Simulation summary

| Compound | Space group | Method | Result |
|---|---|---|---|
| AgAu2Zn6 | C2/m | DFT (r2SCAN) | EFG asymmetry (Ag) 0.25; V_zz at the Au nucleus -6.76 ×10²¹ V/m²; EFG asymmetry (Au) 0.10; size of the Au NMR quadrupolar coupling C_Q 89.4 MHz; highest Au NQR frequency 44.8 MHz |
| CaMg2Au2In2 | R-3m | DFT (r2SCAN) | EFG asymmetry (Au) 0.00; size of the Au NMR quadrupolar coupling C_Q 247 MHz; highest Au NQR frequency 124 MHz |
| La2Pt5Ga4 | Fmmm | DFT (r2SCAN) | EFG asymmetry (La) 0.22 |
| La3IrPd2Sn3 | P-62m | DFT (r2SCAN) | EFG asymmetry (La) 0.14; V_zz at the Ir nucleus 3.31 ×10²¹ V/m²; EFG asymmetry (Ir) 0.00 |
| HfAuZn11 | C2/m | DFT (r2SCAN) | EFG asymmetry (Hf) 0.39; V_zz at the Au nucleus 7.91 ×10²¹ V/m²; EFG asymmetry (Au) 0.77 |
| LaYAuSi3 | Fmmm | DFT (r2SCAN) | EFG asymmetry (Y) 0.28 |
| CrNiPt2 | I4/mmm | DFT (r2SCAN) | EFG asymmetry (Cr) 0.03; V_zz at the Ni nucleus 0.88 ×10²¹ V/m²; EFG asymmetry (Ni) 0.17 |
| RhPt2Zn8 | Immm | DFT (r2SCAN) | EFG asymmetry (Rh) 0.00; V_zz at the Pt nucleus 13.9 ×10²¹ V/m²; EFG asymmetry (Pt) 0.13 |
| Cs2RbCu2Br6 | P-1 | r2SCAN+U+rVV10 | EFG asymmetry (Cu) 0.09 |
| ordered SrAu3Ge0.5Si0.5 | Pmmn | DFT (r2SCAN) | EFG asymmetry (Si) 0.31 |
| Y2Ni2Pt5Al | P4/mbm | DFT (r2SCAN) | EFG asymmetry (Ni) 0.17 |
| LaMg3Pt | P21/m | DFT (r2SCAN) | EFG asymmetry (La) 0.23; V_zz at the Pt nucleus 27.7 ×10²¹ V/m²; EFG asymmetry (Pt) 0.71 |
| Tl2Pb2OsO6 | C2/m | DFT (r2SCAN) | EFG asymmetry (Pb) 0.47; V_zz at the Os nucleus 4.76 ×10²¹ V/m²; EFG asymmetry (Os) 0.09 |
| Ba4Zn2In | R-3m | DFT (r2SCAN) | EFG asymmetry (Zn) 0.00; EFG asymmetry (In) 0.00 |
| RbGdHgS3 | Cmcm | r2SCAN+rVV10 | EFG asymmetry (Rb) 0.14 |
| Ca2LaAu | Pnma | DFT (r2SCAN) | EFG asymmetry (Ca) 0.52; EFG asymmetry (La) 0.08 |